DFT results

MoB₂ (space group P6₃/mmc), 4 GPa
functional: PBEsol
density of states N(E) averaged over approximately EF ± 0.4 eV: 0.278 states/eV per atom

Ir₂AgCuAl₁₂ (space group P3m1), 15 GPa
functional: r2SCAN
density of states N(E) averaged over approximately EF ± 0.4 eV: 0.288 states/eV per atom

Tl₄VSnF₁₂ (space group P3̄m1)
functional: PBE
remark: doubtful
density of states N(E) averaged over approximately EF ± 0.4 eV: 0.211 states/eV per atom
spin polarisation in the vicinity of the Fermi level: 99.99 %

CoAg (space group Fdd2)
functional: PBEsol
density of states N(E) averaged over approximately EF ± 0.4 eV: 1.099 states/eV per atom
spin polarisation in the vicinity of the Fermi level: -69.78 %
highest spin moment of any atom: 1.772 μB

Pd₉In₂Sn (space group P3̄m1)
functional: r2SCAN
remark: doubtful
density of states N(E) averaged over approximately EF ± 0.4 eV: 0.542 states/eV per atom

Hf5SnN6 (space group C2/m), +2.4% biaxial strain in the (010) plane
functional: PBEsol
density of states N(E) averaged over approximately EF ± 0.4 eV: 0.288 states/eV per atom
strain energy per atom: 17.84 meV/atom
mean in-plane stress σ∥ (positive = tensile): 9.640 GPa

Au₂CuSn₃ (space group P6₃/mcm), (0001) plane strained biaxially by +1%
functional: r2SCAN
density of states N(E) averaged over approximately EF ± 0.4 eV: 0.336 states/eV per atom

PbSi11 (space group P3m1), on the lattice of GeSi11
functional: r2SCAN
density of states N(E) averaged over approximately EF ± 0.4 eV: 0.091 states/eV per atom

PtIrSi2 (space group Pm), on the lattice of PtNiSi2
functional: PBEsol
density of states N(E) averaged over approximately EF ± 0.4 eV: 0.159 states/eV per atom

Nb7Co6 (space group R-3m)
functional: MS2
density of states N(E) averaged over approximately EF ± 0.4 eV: 0.953 states/eV per atom

AgCu₁₁Al₄ (space group P4̄m2), 3 GPa
functional: PBEsol+D3(BJ)
density of states N(E) averaged over approximately EF ± 0.4 eV: 0.296 states/eV per atom

Sr₃ZrRuO₇ (space group I4mm), 4 GPa
functional: r2SCAN
density of states N(E) averaged over approximately EF ± 0.4 eV: 0.169 states/eV per atom
spin polarisation in the vicinity of the Fermi level: -85.68 %
highest spin moment of any atom: 1.138 μB

CoNi₃Si₄ (space group Pmc2₁), under biaxial strain of +2.4% in the (001) plane, other dimensions fixed
functional: PBE
density of states N(E) averaged over approximately EF ± 0.4 eV: 0.330 states/eV per atom
mean in-plane stress σ∥ (positive = tensile): 7.618 GPa

Ir3Ge7-type Mo₃Sb₇
functional: WC
remark: doubtful
density of states N(E) averaged over approximately EF ± 0.4 eV: 0.717 states/eV per atom

HfZrTa₂O₈ (space group P4̄m2)
functional: r2SCAN
remark: doubtful
density of states N(E) averaged over approximately EF ± 0.4 eV: 0.539 states/eV per atom

PdNi₆Cu₂Sn₃ (space group P3̄m1), under biaxial strain of -4.5% in the (0001) plane, other dimensions fixed
functional: r2SCAN+rVV10
density of states N(E) averaged over approximately EF ± 0.4 eV: 0.471 states/eV per atom
strain energy per atom: 82.09 meV/atom
mean in-plane stress σ∥ (positive = tensile): -25.29 GPa

NbTi3O8 (space group C2/m), +2.4% biaxial strain in the (001) plane
functional: GFN1-xTB (tight binding)
density of states N(E) averaged over approximately EF ± 0.4 eV: 0.411 states/eV per atom
strain energy per atom: 8.441 meV/atom
mean in-plane stress σ∥ (positive = tensile): 5.784 GPa

Co₄NiSi₁₀ (space group R3̄m), (101̄0) plane strained biaxially by +2.4%
functional: r2SCAN
density of states N(E) averaged over approximately EF ± 0.4 eV: 0.273 states/eV per atom
strain energy per atom: 13.89 meV/atom
mean in-plane stress σ∥ (positive = tensile): 7.176 GPa

Si2CGe (space group Cm)
functional: PBEsol
density of states N(E) averaged over approximately EF ± 0.4 eV: 0.186 states/eV per atom

V₃WS₈ (space group Imm2), in the unit cell of Mo₃WS₈
functional: LDA
density of states N(E) averaged over approximately EF ± 0.4 eV: 0.568 states/eV per atom
spin polarisation in the vicinity of the Fermi level: -6.69 %
highest spin moment of any atom: 0.496 μB

La₂Pd₂ZnSn (space group Pc), (100) plane strained biaxially by +1.2%
functional: RPBE
density of states N(E) averaged over approximately EF ± 0.4 eV: 0.674 states/eV per atom

Sc₂Ru₂AsP (space group P6̄)
functional: PBEsol
density of states N(E) averaged over approximately EF ± 0.4 eV: 0.394 states/eV per atom

Ta4WVC6 (space group P3m1), -2.4% biaxial strain in the (0001) plane
functional: rev-vdW-DF2
density of states N(E) averaged over approximately EF ± 0.4 eV: 0.364 states/eV per atom
strain energy per atom: 22.62 meV/atom
mean in-plane stress σ∥ (positive = tensile): -16.36 GPa

W2TiVS8 (space group Cmm2)
functional: r2SCAN
density of states N(E) averaged over approximately EF ± 0.4 eV: 0.518 states/eV per atom